Calculated properties

SiH3SiH2SiH2 adsorbed on Si-terminated MnP-type RhSi(011) (axes b < a < c) precovered with 4.4 CH2CHCH2 per nm², 1.58 nm² cell by rev-vdW-DF2 (remark: a bond is so stretched that an adsorbate may be little more than its pieces; the layer rearranges into a higher form than its reference, and a lower one may exist) → nearest surface Rh distance from adsorbate Si 2.34 Å, shortest bond from adsorbate Si to surface Si 2.71 Å, nearest surface Rh distance from adsorbate H 1.66 Å, maximum Si–H bond distance in the adsorbate 1.74 Å, maximum Si-Si bond length within the adsorbate 2.38 Å